With DFT (r2SCAN), we obtain for SnSi2S6 in C2/c (at 600 K) a lattice thermal conductivity (a) of 1.4 W/(m K), a lattice thermal conductivity (b) of 1.2 W/(m K) and a lattice thermal conductivity (c) of 1.3 W/(m K).

With r2SCAN+rVV10, we obtain for Sn2SeS in P21/m an isochoric specific heat at 298 K of 0.275 J/(g K).

Calculations on triclinic Sr4ZrN4 in No. 2 with DFT (r2SCAN) yield an isochoric specific heat at 298 K of 0.389 J/(g K).

With HSE06 with spin–orbit coupling, we obtain for orthorhombic BaBi2Se4 in No. 63 a undoped conductivity over relaxation time (300 K) of 0.00066 ×10¹⁸ per Ω m s, a undoped conductivity over relaxation time (600 K) of 0.10 ×10¹⁸ per Ω m s and a undoped conductivity over relaxation time (900 K) of 0.68 ×10¹⁸ per Ω m s.

Calculations on monoclinic BaTa2N4 in No. 9 with DFT (r2SCAN) yield a hole Frohlich coupling of 3.81, a hole polaron binding of 201 meV, a hole polaron mass of 9.5 m_e and a mean longitudinal polar phonon of 50 meV.

With DFT (r2SCAN), we obtain for orthorhombic CsNaTiO3 in No. 63 (at 600 K) a lattice thermal conductivity of 2.4 W/(m K), an isotopically pure lattice thermal conductivity of 2.4 W/(m K), a lattice thermal conductivity in 100 nm grains of 2.1 W/(m K), a lattice thermal diffusivity of 0.98 mm²/s, an isochoric heat capacity of 2.47 MJ/(m³ K) and a heat capacity weighted anharmonic linewidth percent of frequency of 6.1.

With r2SCAN+rVV10, we obtain for monoclinic Sr6Te3SeS2 in No. 12 a highest phonon frequency of 234 cm-1, a highest longitudinal phonon frequency at gamma of 234 cm-1, a mean phonon frequency of 121 cm-1, a Debye temperature of the mean phonon frequency of 231 K, a widest phonon gap of 0 cm-1 and a zero point energy of 22.4 meV/atom.

With DFT (r2SCAN), we obtain for cubic RuO2 in No. 205 a mean phonon frequency (Ru) of 256 cm-1 and a mean phonon frequency (O) of 509 cm-1.

With DFT (r2SCAN), we obtain for tetragonal Ag2ZnSnTe4 in No. 82 a rms displacement along one axis (Te, 0 K) of 4.2 pm and a rms displacement along one axis (Te, 300 K) of 13.0 pm.

With HSE06 with spin–orbit coupling, we obtain for negative charge carriers (e⁻) in monoclinic BaMoO4 in No. 11 (remark: The electrons are so heavy that they may hop rather than move in bands, which the calculation assumes) a Seebeck coefficient at 300 K (doping 1e+18 per cm³) of -789 μV/K, a Seebeck coefficient at 300 K (doping 1e+19 per cm³) of -591 μV/K, a Seebeck coefficient at 300 K (doping 1e+20 per cm³) of -393 μV/K and a Seebeck coefficient at 300 K (doping 1e+21 per cm³) of -198 μV/K.

With r2SCAN with spin–orbit coupling, we obtain for hole-type charge carriers in cubic CaSnF6 in No. 225 (remark: The holes are so heavy that they may hop rather than move in bands, which the calculation assumes) a Seebeck coefficient at 300 K (doping 1e+18 per cm³) of 833 μV/K, a Seebeck coefficient at 300 K (doping 1e+19 per cm³) of 634 μV/K, a Seebeck coefficient at 300 K (doping 1e+20 per cm³) of 436 μV/K and a Seebeck coefficient at 300 K (doping 1e+21 per cm³) of 237 μV/K.

With DFT-PBEsol, we obtain for TiFePt2 in I4/mmm a resistivity at 300 K (a) of 15 μΩ cm and a resistivity at 300 K (c) of 9.9 μΩ cm.

Calculations on cubic Cs2Ba2(CO3)3 in No. 199 with DFT (r2SCAN) yield a volume of 17.4 Å³ per atom.

With DFT (r2SCAN), we obtain for Na4Ga3Si3O12Cl in P-43n a largest longitudinal e of 0.23 C/m², a largest longitudinal d of 3.8 pC/N, a largest shear d of 6.6 pC/N, a size of hydrostatic d of 0.0 pC/N, a largest longitudinal g of 80.7 mV m/N and a largest thickness coupling k2 of 1.1 %.

With r2SCAN with spin–orbit coupling, we obtain for hole-type charge carriers in cubic CdO2 in No. 205 a highest power factor over relaxation time (with a coefficient of at least 100 microvolt per K, 300 K) of 17 ×10¹⁰ W/(m K² s).

Calculations on monoclinic Ba2AsF7 in No. 15 with DFT (r2SCAN) yield a highest polar longitudinal frequency of 594 cm-1.